- Ge2SiN4 in I-42d, Sb substituting for Ge, 1 in 8: rSCAN (remark: doubtful: it includes the strain energy of another functional's geometry) substitutional energy 3.64 eV